Compound  Case  Theory  Remark  Result
low-density a-InGaZnO₄ (ρ = 5.53 g/cm³)  O atom (bonded to 1 In, 2 Ga and 1 Zn; 3.34 Å from the defect) at interstitial H (charge +1; as a hydroxyl; nearest metals Ga at 2.3 Å, Zn at 2.6 Å, Zn at 2.7 Å, Ga at 2.9 Å and In at 3.1 Å)  DFT (r2SCAN)  such values missed their lab check; a learned potential made the glass  ¹⁷O QCC (C_Q) 2.91 MHz; ηQ 0.75
In-Zn-O in the amorphous phase (In:Zn at. ratio 1:1)  O atom (bonded to 2 In and 1 Zn; 1.47 Å from the defect) at interstitial H (charge +1; as a hydroxyl; nearest metals Zn at 2.2 Å, Zn at 2.3 Å, In at 2.4 Å, Zn at 2.8 Å and In at 2.9 Å)  LAK on r2SCAN geometries  such values missed their lab check; a learned potential made the glass  ¹⁷O QCC (C_Q) 2.91 MHz
amorphous In-Ga-Zn oxide (In:Ga:Zn = 4:1:1)  O atom (bonded to 3 In and 1 Ga; 3.85 Å from the defect) at interstitial H (charge -1; as H on metal; nearest metals In at 1.7 Å, In at 2.1 Å, In at 3.1 Å, Ga at 3.2 Å and Ga at 3.4 Å)  HSE06 on r2SCAN geometries  such values missed their lab check; a learned potential made the glass; usually not the lowest form at this charge  ¹⁷O QCC (C_Q) 2.67 MHz
amorphous In-Ga-Zn oxide (In:Ga:Zn = 10:1:1)  O atom (bonded to 2 In and 1 Ga; 2.78 Å from the defect) at an O vacancy holding two H (charge 0; as two H on metals; the missing O was bonded to 3 In and 1 Zn; nearest metals In at 2.1 Å, In at 2.2 Å, Zn at 2.3 Å, In at 3.1 Å and In at 3.2 Å)  HSE06 on r2SCAN geometries  such values missed their lab check; a learned potential made the glass  ¹⁷O QCC (C_Q) 4.71 MHz
amorphous In-Ga-Zn oxide (In:Ga:Zn = 4:2:3)  O atom (bonded to 3 In at 2.08 to 2.15 Å), defect-free, quenched sample 1  LAK on r2SCAN geometries  such values missed their lab check; a learned potential made the glass  ¹⁷O QCC (C_Q) 5.72 MHz
In-Ga-O in the amorphous phase (In:Ga at. ratio 3:1)  O atom (bonded to 2 In and 1 Ga; to 3 In and 1 Ga without the defect; 3.72 Å from the defect) at interstitial H (charge +1; as a hydroxyl; nearest metals In at 2.5 Å, In at 2.7 Å, In at 2.7 Å, In at 2.9 Å and In at 3.2 Å)  HSE06 on r2SCAN geometries  such values missed their lab check; a learned potential made the glass  ¹⁷O QCC (C_Q) 6.13 MHz
amorphous In-Zn oxide (In:Zn = 1:5)  O atom (bonded to 1 In and 3 Zn; 3.86 Å from the defect) at interstitial H (charge -1; as H on metal; nearest metals Zn at 1.7 Å, Zn at 1.9 Å, Zn at 2.3 Å, Zn at 2.6 Å and Zn at 3.1 Å)  LAK on r2SCAN geometries  such values missed their lab check; a learned potential made the glass; usually not the lowest form at this charge  ¹⁷O QCC (C_Q) -2.10 MHz
amorphous In₂O₃  O atom (bonded to 3 In; 3.36 Å from the defect) at an O vacancy (charge 0; the missing O was bonded to 4 In; nearest metals In at 1.8 Å, In at 2.0 Å, In at 2.6 Å, In at 3.0 Å and In at 3.7 Å)  HSE06 on r2SCAN geometries  such values missed their lab check; a learned potential made the glass; it may ionize in a larger cell  ¹⁷O QCC (C_Q) 6.01 MHz
amorphous InGaZnO_x (In/Ga/Zn molar ratio 5/1/6)  O atom (bonded to 1 Ga and 3 Zn; 2.60 Å from the defect) at interstitial H (charge -1; as a hydroxyl; nearest metals Zn at 2.5 Å, In at 2.6 Å, In at 2.6 Å, Ga at 2.7 Å and Zn at 2.9 Å)  HSE06 on r2SCAN geometries  such values missed their lab check; a learned potential made the glass; it may ionize in a larger cell; metals trap two of the electrons, and in HSE06 such forms are almost never as stable as charge +1  ¹⁷O QCC (C_Q) -2.80 MHz
amorphous InGaZnO_x (In/Ga/Zn molar ratio 2/1/1)  O atom (bonded to 2 Ga and 1 Zn; to 1 In, 1 Ga and 1 Zn without the defect; 1.57 Å from the defect) at an O vacancy (charge +2; the missing O was bonded to 1 In, 2 Ga and 1 Zn; nearest metals Ga at 2.1 Å, Ga at 2.2 Å, In at 2.7 Å, Ga at 3.0 Å and Zn at 3.1 Å)  HSE06 on r2SCAN geometries  such values missed their lab check; a learned potential made the glass; includes a lasting rearrangement of the glass  ¹⁷O QCC (C_Q) -5.86 MHz
amorphous InGaZnO_x (In/Ga/Zn molar ratio 2/1/2)  O atom (bonded to 3 In and 1 Ga at 2.14 to 2.28 Å), defect-free, quenched sample 4  LAK on r2SCAN geometries  such values missed their lab check; a learned potential made the glass  ¹⁷O QCC (C_Q) 2.82 MHz
amorphous InGaZnO_x (In/Ga/Zn molar ratio 1/2/1)  O atom (bonded to 1 In and 2 Ga; 2.74 Å from the defect) at an O vacancy (charge +2; the missing O was bonded to 2 Ga and 1 Zn; nearest metals Zn at 2.1 Å, Ga at 2.7 Å, Ga at 2.9 Å, Ga at 3.3 Å and Ga at 3.3 Å)  DFT (r2SCAN)  such values missed their lab check; a learned potential made the glass; includes a lasting rearrangement of the glass  ¹⁷O QCC (C_Q) 4.93 MHz; ηQ 0.33